Computed values

formula	system	method	remark	overall Bader (AIM) charge on the atoms of gas-phase origin with the products adsorbed on the surface [e]
bare monoclinic ZrO2(001)	etch step *ZrF + HF(g) → *ZrF-F + H (on 1 O), where F is shared with Zr (HF splitting its H-F bond; once the site has reacted with 1 HF), 1.07 nm² cell	r2SCAN+rVV10	the surface is metastable, as it has a lower form; charges from the smooth valence density	-0.13